First-principles data

compound  space group  case  method  result
trigonal scandium gallium aluminum nitride (ScGaAlN3)  P3m1, no. 156  (0001) plane strained biaxially by -1.5%  LDA  calculated direct band gap 1.726 eV
cubic Hf-Au-Ga compound HfAuGa  F-43m, no. 216  -  HSE06  calculated direct band gap 1.323 eV; G_Hill 62.31 GPa; Young's modulus (Voigt–Reuss–Hill average) 162.2 GPa; elastic constant C11 191.9 GPa; elastic constant C12 108.4 GPa; elastic constant C44 81.50 GPa
Al4NPAs2  I-4  -  HSE06  calculated direct band gap 1.660 eV
pirquitasite (Ag2ZnSnS4)  I-4, no. 82  -  TASK  calculated direct band gap 1.605 eV